Calculated properties

tetragonal zircon BiVO4 (I41/amd) | r2SCANh | formation energy -2.10 eV per atom
WTe3O12 (P-1) | r2SCAN | formation energy -1.26 eV per atom
elpasolite-type (NH4)2NaAlF6 | r2SCAN | formation energy -1.84 eV per atom
Ag8Zn4In (P-43m) | r2SCAN | formation energy -0.01 eV per atom
Ca2CeO4 (Pbam) | r2SCAN | formation energy -3.39 eV per atom
CsHf2(AsO4)3 (R-3c) | r2SCAN+rVV10 | formation energy -2.35 eV per atom
magnesium metaphosphate (C2/c) | HSE06 | formation energy -2.50 eV per atom
8-manganese tetraphosphide | r2SCAN | formation energy -0.34 eV per atom
wurtzite-stannite Cu2MnGeSe4 | r2SCAN | formation energy -0.45 eV per atom
kukharenkoite-(La) (Ba2La(CO3)3F) | r2SCAN | formation energy -2.64 eV per atom
Ba2Ca2Bi3 (Fdd2) | r2SCAN+rVV10 | formation energy -1.06 eV per atom
In15SnO24 (R-3) | r2SCAN | formation energy -1.84 eV per atom
gadolinium oxyorthosilicate (P21/c) | r2SCAN+rVV10 | formation energy -3.63 eV per atom
CeTc4P2 (Cmmm) | r2SCAN | formation energy -0.80 eV per atom
Na4HfSe4 (P42/nmc) | r2SCAN+rVV10 | formation energy -1.36 eV per atom
YMg2Si2 (P-3m1) | r2SCAN | formation energy -0.36 eV per atom